Within r²SCAN, Sc4Pt7Ga6 [Im-3m] is found to have a shear modulus of 88.8 GPa, a Young's modulus of 225 GPa, a Poisson ratio of 0.27, a density of 11.7 g/cm³, a hydrostatic bulk modulus of 160 GPa and a universal anisotropy index of 0.00.